Task: estimate the transition-state theory on rev-vdW-DF2//r²SCAN+rVV10 result for the reaction C6H17N2Si* → CH2* + C5H15N2Si* at a full inhibitor layer of bis(dimethylamino)dimethylsilane (bound by SiMe2(NMe2)2 → SiC6H17N2* + ½ H2; 1.2 per nm²) on bare Pt(111) (1.67 nm² cell) (remark: r2SCAN+rVV10 missed its lab check on layers' densities and losses; with estimated vibrations).
Answer: Ea(forward, 250 °C) in the Arrhenius rate law 1.17 eV, log10 of the first-order rate constant of the forward reaction in s⁻¹ at 250 °C 2.3 and log10 of the forward rate per site in s⁻¹ at 250 °C, ignoring the reverse reaction 2.3

Q: What does transition-state theory on r²SCAN+rVV10 give for the reaction C2H3O2* → C2H3O* + O* at a full inhibitor layer of acetic acid (bound by AcOH → C2H3O2* + ½ H2; 5.6 per nm²) on bare TiN(100) (1.78 nm² cell) (remark: this method missed its lab check on layers' densities and losses; faster ways of decomposing weren't searched; the product can fall back, so it assumes a further step that takes 1 s; the products may lie far above their lowest places; with estimated vibrations)?
A: The log10 of the site-normalized net reaction rate in s⁻¹ at 150 °C, with competing channels neglected is -22.6, the log10 of the site-normalized net reaction rate in s⁻¹ at 250 °C, with competing channels neglected is -18.3, the log10 of the site-normalized net reaction rate in s⁻¹ at 350 °C, with competing channels neglected is -15.4 and the log10 of the site-normalized net reaction rate in s⁻¹ at 450 °C, with competing channels neglected is -13.3.

Task: estimate the transition-state theory on r²SCAN+rVV10 result for the reaction MoO2Br* + H2 → MoHOBr(OH)* on model native oxide of W (amorphous WO3, 4.1 OH per nm²) bearing O-MoO2Br* from O-H* + MoO2Br2 → O-MoO2Br* + HBr (lateral cell area 1.46 nm², under 10 Pa of gas) (remark: not checked against measurements; one patch of a glass that a learned potential made; the product can fall back, so it assumes a further step that takes 1 s; with estimated vibrations).
Answer: log10 of the site-normalized net reaction rate in s⁻¹ at 150 °C, with competing channels neglected -15.0, log10 of the site-normalized net reaction rate in s⁻¹ at 250 °C, with competing channels neglected -14.3, log10 of the site-normalized net reaction rate in s⁻¹ at 350 °C, with competing channels neglected -13.9 and log10 of the site-normalized net reaction rate in s⁻¹ at 450 °C, with competing channels neglected -13.6

Task: estimate the transition-state theory on optB88-vdW//r²SCAN+rVV10 result for bis(acetylacetonato)dicarbonylruthenium adsorbed on a full inhibitor layer of acetic acid (bound by AcOH → C2H3O2* + ½ H2; 7.6 per nm²), less one molecule per cell, on Ru (0001), bare (lateral cell area 1.57 nm², under 10 Pa of gas) (remark: not checked against measurements; with estimated vibrations).
Answer: log10 θ_mol,eq (fractional, non-reactive) at 250 °C -5.2

Task: estimate the rev-vdW-DF2//r²SCAN+rVV10 result for MoCl5 adsorbed on a full inhibitor layer of (dimethylamino)trimethylsilane (bound by SiMe3(NMe2) → SiC3H9* + C2H6N*; 1.1 per nm²) on Mo(110), with half a layer of O in threefold hollows (2×1) (1.82 nm² cell) (remark: not checked against measurements).
Answer: molecular E_ads, negative for exothermic adsorption -2.32 eV

Q: What does transition-state theory on rev-vdW-DF2//r²SCAN+rVV10 give for the reaction [C6H6N]* + MoCl5 → Cl* + [C6H6N]MoCl4* at a full inhibitor layer of aniline (bound by aniline → C6H6N* + ½ H2; 3.9 per nm²) on Cu (100), bare (lateral cell area 1.01 nm², under 10 Pa of gas) (remark: not checked against measurements; from a constrained structure, not a true saddle; the adsorbed precursor is ionized, so this holds only at about one per cell; the top may be a constrained point on the way into the layer; with estimated vibrations)?
A: The log10 of the site-normalized net reaction rate in s⁻¹ at 250 °C, with competing channels neglected is -9.5, the log10 of the site-normalized net reaction rate in s⁻¹ at 400 °C, with competing channels neglected is -7.4 and the log10 of the site-normalized net reaction rate in s⁻¹ at 550 °C, with competing channels neglected is -6.1.

Task: estimate the transition-state theory on r²SCAN+rVV10 result for H2 adsorbed on a-TiO2 (4.1 OH nm⁻²) bearing O-Ru(dmpd)* from O-H* + Ru(dmpd)2 → O-Ru(dmpd)* + Hdmpd (lateral cell area 1.46 nm², under 10 Pa of gas) (remark: not checked against measurements; one patch of a glass that a learned potential made; the precursor's own reaction is doubtful).
Answer: log10 θ_mol,eq (fractional, non-reactive) at 250 °C -6.6

Task: estimate the r²SCAN+rVV10 result for the reaction CHO2* + H2 → HCOOH + H* at a full inhibitor layer of HCOOH (bound by HCOOH → CHO2* + ½ H2; 7.4 per nm²) on W (110), bare (slab cell with a surface area of 1.48 nm²).
Answer: dTS(H–O) of the bond formed in the reaction 1.33 Å, interatomic H–H distance at the TS for a bond that breaks 0.95 Å, shorter of the two scissile oxygen–tungsten bond distances at the transition state 2.03 Å, oxygen–tungsten distance in the transition state for the longer of the two such bonds broken in the reaction 3.57 Å, lower bound on ν_imag of the transition state 774 cm^-1 and zero-point vibrational energy (ZPVE) correction to the transition-state energy vs separated reactants 0.07 eV

Task: estimate the transition-state theory on HSE06-D3(BJ)//r²SCAN+rVV10 result for the reaction Hf(NMe2)4 → HfC8H24N4(H)* (in which the surface's O-H bond parts, with what it took from the surface in brackets; Hf(NMe2)4 = tetrakis(dimethylamido)hafnium) at a full inhibitor layer of isopropanol (bound by iPrOH + OH* → C3H7O* + H2O; 5.0 per nm²) on a-HfO2 with an OH site density of 6.7 sites/nm² (lateral cell area 1.19 nm², under 10 Pa of gas) (remark: not checked against measurements; a product has no bond to the surface, and might desorb; one patch of a glass that a learned potential made; the product can fall back, so it assumes a further step that takes 1 s; with estimated vibrations).
Answer: log10 of the site-normalized net reaction rate in s⁻¹ at 150 °C, with competing channels neglected -30.7, log10 of the site-normalized net reaction rate in s⁻¹ at 250 °C, with competing channels neglected -28.8 and log10 of the site-normalized net reaction rate in s⁻¹ at 350 °C, with competing channels neglected -27.5

Q: What does rev-vdW-DF2//r²SCAN+rVV10 give for the reaction Ru(EtCp)2 → Ru(EtCp)* + EtCp* (Ru(EtCp)2 = bis(ethylcyclopentadienyl)ruthenium) on bare Rh(111) (0.99 nm² cell) (remark: r2SCAN+rVV10 missed its lab check on barriers; a higher saddle may lie on the way; crowded by its periodic images; its electronic state is in doubt; r2SCAN+rVV10's magnetism here may be an artefact; the adsorbed molecule has a nearly broken bond)?
A: The barrier height measured from the adsorbed state is 0.13 eV.

Task: estimate the r²SCAN+rVV10 result for the reaction [C4H9O3P]H* + Hf(NMe2)4 → [C4H9O3P]Hf(NMe2)3* + HNMe2 (Hf(NMe2)4 = tetrakis(dimethylamido)hafnium) at a full inhibitor layer of butylphosphonic acid (bound by BuPO3H2 → PC4H10O3* + ½ H2; 5.4 per nm²), less one molecule per cell, on Co (0001), bare (slab cell with a surface area of 1.47 nm²) (remark: not checked against measurements).
Answer: ΔEr for forming the adsorbed products from the non-interacting reactants 0.59 eV and reaction energy between isolated reactants and isolated products 0.50 eV

Task: estimate the rev-vdW-DF2//r²SCAN+rVV10 result for the reaction HfCl4 → HfCl3* + Cl* at a full inhibitor layer of bis(dimethylamino)dimethylsilane (bound by SiMe2(NMe2)2 + H* → SiC4H12N* + C2H7N; 1.4 per nm²), less one molecule per cell, on OH-covered Cu2O(100) (5.6 bridging OH per nm²), a model for native Cu oxide (slab cell with a surface area of 1.43 nm²) (remark: not checked against measurements; in the adsorbed product the ligand only bridges to the surface).
Answer: ΔEr for forming the adsorbed products from the non-interacting reactants -1.50 eV

Q: What does transition-state theory on HSE06-D3(BJ)//r²SCAN+rVV10 give for tricarbonyl(trimethylenemethane)ruthenium adsorbed on GaN(0001) with θ(OH) = 0.75 and θ(H2O) = 0.25 per top-layer Ga atom (slab cell with a surface area of 1.05 nm²) (remark: not checked against measurements; the polar slab has an unscreened field; the slab has a lower form)?
A: The Ea(molecular desorption, 250 °C) in the Arrhenius rate law is 0.42 eV, the lg(k_des/s⁻¹), molecular desorption, T = 150 °C is 12.0 and the lg(k_des/s⁻¹), molecular desorption, T = 250 °C is 13.0.

Q: What does transition-state theory on rev-vdW-DF2//r²SCAN+rVV10 give for the reaction [C9H21NO3Si]H* + HfCl4 → [C9H21NO3Si]HfCl3* + HCl at a full inhibitor layer of (3-aminopropyl)triethoxysilane (bound by APTES → SiC9H22NO3* + H*; 1.7 per nm²) on amorphous Si3N4 with surface densities of 4.3 NH2 and 4.3 NH per nm² (lateral cell area 1.16 nm², under 10 Pa of gas) (remark: not checked against measurements; from a constrained structure, not a true saddle; its edge-sharing tetrahedra may be unusually reactive; one patch of a glass that a learned potential made; the products lie above the transition state; the reference layer relaxed to a lower form; the slab has a lower form; with estimated vibrations)?
A: The log10 of the site-normalized net reaction rate in s⁻¹ at 150 °C, with competing channels neglected is -6.2, the log10 of the site-normalized net reaction rate in s⁻¹ at 250 °C, with competing channels neglected is -2.5 and the log10 of the site-normalized net reaction rate in s⁻¹ at 350 °C, with competing channels neglected is -0.3.

Q: What does rev-vdW-DF2//r²SCAN+rVV10 give for the reaction [C4H9S]* + HfCl4 → Cl* + [C4H9S]HfCl3 at a full inhibitor layer of butanethiol (bound by BuSH + OH* → C4H9S* + H2O; 5.5 per nm²), less one molecule per cell, on hydroxyl-covered wurtzite ZnO(0001) (bridging OH coverage 5.6 nm⁻²) (slab cell with a surface area of 1.44 nm²) (remark: not checked against measurements; other bonds change too; the polar slab has an unscreened field)?
A: The reaction energy between isolated reactants and isolated products is 1.38 eV.

Q: What does r²SCAN+rVV10 give for the reaction Ru(C6H6)(chd·H)* + H2 → Ru(chd·H)(H2)* + C6H6 (with the co-reactant's H-H bond parted) on O-Ru(C6H6)(chd·H)*-modified a-Al2O3 (7.2 OH per square nanometre), the chemisorbed product of O-H* + Ru(C6H6)(chd) → O-Ru(C6H6)(chd·H)* (slab cell with a surface area of 1.11 nm²) (remark: one patch of a glass that a learned potential made; the slab has a lower form)?
A: The partial charge of the reacting Ru atom at the transition state from Bader analysis is 0.87 e.

Task: estimate the HSE06-D3(BJ)//r²SCAN+rVV10 result for the reaction MoOCl4* + H2 → MoHOCl3* + HCl on amorphous MoO3 with 4.1 OH per nm² (a model of molybdenum's native oxide), carrying the product of O-H* + MoCl5 → O-MoCl4* + HCl (with that O pulled off the surface) (slab cell with a surface area of 1.46 nm²) (remark: not checked against measurements; one patch of a glass that a learned potential made; the precursor's own reaction is doubtful).
Answer: reaction energy between isolated reactants and isolated products 0.38 eV

Task: estimate the transition-state theory on optB88-vdW//r²SCAN+rVV10 result for the reaction Hf(OtBu)4 → C16H35HfO4* + H* (by C-H scission; Hf(OtBu)4 = tetrakis(tert-butoxo)hafnium) on clean NiAl(110) surface (lateral cell area 0.92 nm², under 10 Pa of gas) (remark: r2SCAN+rVV10 missed its lab check on sticking probabilities; crowded by its periodic images).
Answer: Arrhenius activation energy at 250 °C, relative to the adsorbed state 0.96 eV, lg(k/s⁻¹) for the reaction starting from the adsorbed state, 250 °C 3.5, decadic logarithm of the reverse reaction rate constant, k in s⁻¹, at 250 °C 10.6 and base-10 logarithm of the reactive sticking coefficient, 250 °C -1.6

Q: What does transition-state theory on rev-vdW-DF2//r²SCAN+rVV10 give for the reaction O-H* + CoCp(CO)2 → O-Co(CO)2* + CpH (CoCp(CO)2 = dicarbonyl(cyclopentadienyl)cobalt) at a full inhibitor layer of acetic acid (bound by AcOH + OH* → C2H3O2* + H2O; 3.4 per nm²) on amorphous SiO2 with 4.1 OH per nm² (1.45 nm² cell, gas at 10 Pa) (remark: not checked against measurements; from a constrained structure, not a true saddle; one patch of a glass that a learned potential made; the slab has a lower form; with estimated vibrations)?
A: The lg(k/s⁻¹) for the reaction starting from the adsorbed state, 250 °C is -13.3.

Task: estimate the transition-state theory on rev-vdW-DF2//r²SCAN+rVV10 result for the reaction Ru(tmm)(CO)3 → Ru(tmm)(CO)2* + CO (Ru(tmm)(CO)3 = tricarbonyl(trimethylenemethane)ruthenium) at a full inhibitor layer of aniline (bound by aniline + OH* → C6H6N* + H2O; 4.3 per nm²) on a-InGaZnO4 with an OH site density of 6.9 sites/nm² (lateral cell area 1.16 nm², under 10 Pa of gas) (remark: not checked against measurements; from a constrained structure, not a true saddle; one patch of a glass that a learned potential made; the slab has a lower form; with estimated vibrations).
Answer: lg(k/s⁻¹) for the reaction starting from the adsorbed state, 250 °C -30.7

Q: What does transition-state theory on r²SCAN+rVV10 give for tetrakis(dimethylamido)hafnium adsorbed on a full inhibitor layer of (dimethylamino)trimethylsilane (bound by SiMe3(NMe2) → SiC5H14N* + ½ H2; 1.9 per nm²), less one molecule per cell, on Ir (111), bare (slab cell with a surface area of 1.59 nm²) (remark: not checked against measurements; with estimated vibrations)?
A: The Ea(molecular desorption, 250 °C) in the Arrhenius rate law is 3.07 eV, the log₁₀ of the Arrhenius prefactor for desorption of the intact molecule, in s⁻¹, at 250 °C is 24.5, the lg(k_des/s⁻¹), molecular desorption, T = 150 °C is -12.1, the lg(k_des/s⁻¹), molecular desorption, T = 250 °C is -5.1 and the lg(k_des/s⁻¹), molecular desorption, T = 350 °C is -0.4.

Q: What does ωB97M-V//r²SCAN+rVV10 give for the reaction Ge-H* + SnCl4 → Ge-SnCl3* + HCl on Ge(100)-2×1:H, with a single H on every dimer atom (slab cell with a surface area of 1.28 nm²) (remark: r2SCAN+rVV10 missed its lab check on barriers; an approximate top, which may be no true saddle)?
A: The saddle-point energy relative to the isolated reactants is 0.90 eV.

Q: What does r²SCAN+rVV10 give for H2 adsorbed on wurtzite CoO(0001) with 5.7 bridging OH per nm² (a model of cobalt's native oxide), carrying the product of Ru(dmbd)(CO)3 → Ru(dmbd)(CO)2* + CO (slab cell with a surface area of 1.40 nm²) (remark: not checked against measurements)?
A: The molecular E_ads, negative for exothermic adsorption is -0.12 eV.

Task: estimate the transition-state theory on optB88-vdW//r²SCAN+rVV10 result for the reaction Mo(cht)(CO)2* + H2 → Mo(cht)(CO)2(H2) (which leaves the surface) on amorphous Ta2O5 with 4.7 OH/nm² after Mo(cht)(CO)3 → Mo(cht)(CO)2* + CO (lateral cell area 1.27 nm², under 10 Pa of gas) (remark: not checked against measurements; one patch of a glass that a learned potential made; the slab has a lower form).
Answer: Arrhenius activation energy at 250 °C, relative to the adsorbed state 0.80 eV, lg(k/s⁻¹) for the reaction starting from the adsorbed state, 250 °C 5.0, decadic logarithm of the reverse reaction rate constant, k in s⁻¹, at 250 °C 10.3, Arrhenius-form activation energy for release of the gaseous product from the surface at 250 °C 1.15 eV, base-10 logarithm of the product desorption rate constant in s⁻¹ at 250 °C 7.7 and base-10 logarithm of the reactive sticking coefficient, 250 °C -11.3

Task: estimate the transition-state theory on ωB97M-V//r²SCAN+rVV10 result for the reaction Si-H* + Ru(dmbd)(CO)3 → Si-Ru(CO)3(dmbd·H)* (Ru(dmbd)(CO)3 = tricarbonyl(2,3-dimethylbutadiene)ruthenium) on Si(100)-(2×1), with one NH2 and one H on each dimer, and every NH2 on the same side of the row (1.18 nm² cell, gas at 10 Pa) (remark: r2SCAN+rVV10 missed its lab check on sticking probabilities; the saddle may be that of another motion; with estimated vibrations).
Answer: lg(k/s⁻¹) for the reaction starting from the adsorbed state, 250 °C -3.9

Q: What does transition-state theory on HSE06-D3(BJ)//r²SCAN+rVV10 give for bis(ethylcyclopentadienyl)ruthenium adsorbed on Si0.5Ge0.5(100) terminated with OH on the Si atom and H on the Ge atom of every dimer, on alternate sides of the row (slab cell with a surface area of 1.22 nm²) (remark: not checked against measurements; one random arrangement of the alloy)?
A: The Ea(molecular desorption, 250 °C) in the Arrhenius rate law is 0.96 eV, the lg(k_des/s⁻¹), molecular desorption, T = 150 °C is 6.0, the lg(k_des/s⁻¹), molecular desorption, T = 250 °C is 8.2, the lg(k_des/s⁻¹), molecular desorption, T = 350 °C is 9.7 and the lg(k_des/s⁻¹), molecular desorption, T = 450 °C is 10.7.

Q: What does transition-state theory on HSE06-D3(BJ)//r²SCAN+rVV10 give for the reaction Ru(tmm)(CO)3 → Ru(tmm)(CO)2* + CO (Ru(tmm)(CO)3 = tricarbonyl(trimethylenemethane)ruthenium) at a full inhibitor layer of aniline (bound by aniline + OH* → C6H6N* + H2O; 3.3 per nm²) on hydroxylated hexagonal La2O3(0001) (10.0 OH/nm²) (lateral cell area 1.20 nm², under 10 Pa of gas) (remark: not checked against measurements; from a constrained structure, not a true saddle; the slab has a lower form; the surface has many forms, and lower ones may exist; with estimated vibrations)?
A: The lg(k/s⁻¹) for the reaction starting from the adsorbed state, 250 °C is -23.7.

Q: What does ωB97M-V//r²SCAN+rVV10 give for the reaction RuEt(CO)2* + H2 → RuH(CO)2* + C2H6 on hydroxylated monoclinic ZrO2(-111), with 4.5 bridging OH per nm², carrying the product of O-H* + RuCpEt(CO)2 → O-RuEt(CO)2* + CpH (slab cell with a surface area of 1.33 nm²) (remark: not checked against measurements; a higher saddle may lie on the way; the reference surface relaxed to a lower form)?
A: The barrier height measured from the adsorbed state is 0.53 eV and the saddle-point energy relative to the isolated reactants is 0.43 eV.

Q: What does optB88-vdW//r²SCAN+rVV10 give for the reaction SiMe3(NMe2) → C5H14NSi* + H* (by C-H scission; SiMe3(NMe2) = (dimethylamino)trimethylsilane) on Ta (110), bare (slab cell with a surface area of 1.23 nm²) (remark: not checked against measurements)?
A: The ΔE_rxn (separated reactants → adsorbed products, surface annealed) is -2.31 eV.